Computed values

DFT-PBEsol run on Al₇N₂P₄As (R3m) finished: volume = 17.7 Å³ per atom